| compound | system | functional | remark | result |
|---|---|---|---|---|
| clean β-Si$_{3}$N$_{4}$(10$\bar{1}$0) with an adsorbed O atom | surface coverage 0.76 /nm² | RPBE-D3//r2SCAN+rVV10 | not checked against measurements; a bond of the surface opens | adsorption energy, defined as E(adsorbate/surface) − E(surface) − E(free adsorbate) -6.60 eV; E$_{ads}$ (vs. ½ O$_{2}$) -3.70 eV |
| HfCp2Me2 adsorbed on Si(100)-(2×1), with one H on each dimer atom | 0.85 intact molecules per nm² | rev-vdW-DF2//r2SCAN+rVV10 | not checked against measurements | adsorption energy, defined as E(adsorbate/surface) − E(surface) − E(free adsorbate) -0.50 eV |
| aniline adsorbed on bare anatase TiO2(101) | 0.86 intact molecules per nm² | ωB97M-V//r2SCAN+rVV10 | - | adsorption energy, defined as E(adsorbate/surface) − E(surface) − E(free adsorbate) -1.55 eV |
| H adatom on clean α-Al$_{2}$O$_{3}$(0001) | surface coverage 0.73 /nm² | rev-vdW-DF2//r2SCAN+rVV10 | not checked against measurements | adsorption energy, defined as E(adsorbate/surface) − E(surface) − E(free adsorbate) -1.27 eV; E$_{ads}$ (vs. ½ H$_{2}$) 1.16 eV |
| OH/α-cristobalite SiO$_{2}$(101) with 4.9 F nm⁻² | 0.61 intact molecules per nm² | rev-vdW-DF2//r2SCAN+rVV10 | not checked against measurements | adsorption energy, defined as E(adsorbate/surface) − E(surface) − E(free adsorbate) -0.25 eV |
| atomic hydrogen adsorbed on the clean (0001) facet of Ru | surface coverage 0.99 /nm² | vdW-DF2 | the same calculation in r2SCAN+rVV10 missed its lab check | adsorption energy, defined as E(adsorbate/surface) − E(surface) − E(free adsorbate) -2.77 eV; E$_{ads}$ (vs. ½ H$_{2}$) -0.32 eV |
| CH$_{2}$NH(ads) on IrSi(011) (b < a < c setting) with outermost Si layer | - | optB88-vdW//rev-vdW-DF2 | the same calculation in rev-vdW-DF2 missed its lab check | energy of adsorption (negative = exothermic) -1.63 eV; formation energy (gas-phase references: CH$_{4}$, NH$_{3}$, H$_{2}$) 0.71 eV |
| H2O adsorbed on Mo(110) precovered with 2.3 (Cp) per nm² | 1.75 nm² cell | rev-vdW-DF2 | this method missed its lab check on clean surfaces | energy of adsorption (negative = exothermic) -0.59 eV |
| CpH adsorbed on Sc/Si-terminated ScSi(010) (axes c < a < b) | - | r2SCAN+rVV10//rev-vdW-DF2 | the same calculation in rev-vdW-DF2 missed its lab check | energy of adsorption (negative = exothermic) -1.50 eV; formation energy w.r.t. CH$_{4}$(g) + H$_{2}$(g) 5.27 eV |
| In(NMe2)3 adsorbed on bare β-Ga2O3(010) | 0.73 intact molecules per nm² | RPBE-D3//r2SCAN+rVV10 | not checked against measurements; counts from the monomer, though the vapour can be largely dimers; the surface is metastable, as it has a lower form | adsorption energy, defined as E(adsorbate/surface) − E(surface) − E(free adsorbate) -4.74 eV |
| PCl$_{3}$ on hydroxylated monoclinic HfO$_{2}$($\bar{1}$11) with 2.3 terminal and 2.3 bridging OH per nm² | 0.76 intact molecules per nm² | HSE06-D3//r2SCAN+rVV10 | not checked against measurements; at best metastable, as a reacted form is lower in r2SCAN+rVV10 | adsorption energy, defined as E(adsorbate/surface) − E(surface) − E(free adsorbate) -0.99 eV |
| clean c-TaN(100) substrate, distorted, after COS adsorption | 0.65 intact molecules per nm² | r2SCAN+rVV10 | this method missed its lab check; the thin slab distorts; the surface is metastable, as it has a lower form; a bond of the surface opens | adsorption energy, defined as E(adsorbate/surface) − E(surface) − E(free adsorbate) -2.81 eV |
| BCl$_{3}$ adsorbed on the hydroxylated monoclinic ZrO$_{2}$ ($\bar{1}$11) surface (4.5 bridging OH/nm²) | 0.75 intact molecules per nm² | ωB97M-V//r2SCAN+rVV10 | not checked against measurements; a bond of the surface opens | adsorption energy, defined as E(adsorbate/surface) − E(surface) − E(free adsorbate) -2.80 eV |
| SiMe3Cl adsorbed on 4H-SiC(0001), with one OH on each top Si atom | 1.02 intact molecules per nm² | rev-vdW-DF2//r2SCAN+rVV10 | not checked against measurements; an idealized termination | adsorption energy, defined as E(adsorbate/surface) − E(surface) − E(free adsorbate) -0.35 eV |
| HfCl4 adsorbed on bare MgO(100) | coverage 0.71 per nm², intact | RPBE-D3//r2SCAN+rVV10 | not checked against measurements; a bond of the surface opens | adsorption energy, defined as E(adsorbate/surface) − E(surface) − E(free adsorbate) -2.16 eV |
| SiH$_{2}$F$_{2}$ on the mixed cobalt/silicon-terminated CoSi (100) surface | - | rev-vdW-DF2 | this method missed its lab check; some starts fell apart, so it may be short-lived | energy of adsorption (negative = exothermic) -1.21 eV; formation energy (gas-phase references: HF, SiH$_{4}$, H$_{2}$) -3.68 eV |
| CH$_{3}$CHCHC(CH$_{3}$)O on the mixed aluminum/rhodium-terminated RhAl (110) surface | - | optB88-vdW//rev-vdW-DF2 | the same calculation in rev-vdW-DF2 missed its lab check | energy of adsorption (negative = exothermic) -1.72 eV; formation energy (gas-phase references: CH$_{4}$, H$_{2}$O, H$_{2}$) 3.59 eV |
| oxygen adatom on the clean RuO$_{2}$ (110) surface | surface coverage 0.85 /nm² | RPBE | the same calculation in r2SCAN+rVV10 missed its lab check; may include a change of the slab's magnetic state; the slab's magnetism is unchecked | adsorption energy, defined as E(adsorbate/surface) − E(surface) − E(free adsorbate) -3.75 eV; E$_{ads}$ (vs. ½ O$_{2}$) -0.85 eV |
| atomic oxygen on clean p(2×2)-reconstructed Ge(100) with asymmetric dimers | surface coverage 0.78 /nm² | RPA+rSE@PBEsol//r2SCAN+rVV10 | not checked against measurements; a bond of the surface opens | adsorption energy, defined as E(adsorbate/surface) − E(surface) − E(free adsorbate) -5.30 eV |
| SiF$_{2}$ on Si-terminated C54 TiSi$_{2}$(111) with 17.6 preadsorbed Si atoms per nm² | supercell area of 1.36 nm² | r2SCAN+rVV10//rev-vdW-DF2 | the same calculation in rev-vdW-DF2 missed its lab check on clean surfaces; the surface itself rearranges; the layer rearranges into a lower form than its reference; the layer has a lower arrangement that the search missed; the search may have missed a lower arrangement of the layer | energy of adsorption (negative = exothermic) -2.85 eV; ΔΔE_ads vs. clean surface (positive = weaker binding) -0.85 eV |
| MoOBr$_{3}$ adsorbed on Si-terminated t-MoSi$_{2}$(112) | - | RPBE//rev-vdW-DF2 | the same calculation in rev-vdW-DF2 missed its lab check; some starts fell apart, so it may be short-lived | energy of adsorption (negative = exothermic) -1.96 eV; formation energy referenced to solid Mo and gas-phase HBr, H$_{2}$O and H$_{2}$ -2.88 eV |
| Rh(111) with adsorbed HCN | - | RPBE//rev-vdW-DF2 | the same calculation in rev-vdW-DF2 missed its lab check | energy of adsorption (negative = exothermic) -0.79 eV; formation energy (gas-phase references: CH$_{4}$, NH$_{3}$, H$_{2}$) 2.41 eV |